## initially clean Si(100)-p(2×2) with buckled dimers after adsorption of 1.7 HBr molecules per nm², reaction HBr(g) → HBr(surface, split or whole), 1.18 nm² slab cell
HSE06//r²SCAN+rVV10 results
remark: r2SCAN+rVV10 missed its lab check on metals
avg. reaction energy, zero to current coverage: -2.84 eV
average reaction energy from 0.8 per nm² to this coverage: -2.87 eV

## 4H-SiC(0001), with one H on each top Si atom, after adsorbing 2.0 HF per nm², reaction HF(g) → HF(surface, split or whole), 0.98 nm² slab cell
RPBE//r²SCAN+rVV10 results
remark: r2SCAN+rVV10 missed its lab check on metals; a rebuilt layer, which a real surface needn't reach; on the hexagonally stacked one of this polytype's two terraces
avg. reaction energy, zero to current coverage: -0.58 eV
average reaction energy from 1.0 per nm² to this coverage: -1.45 eV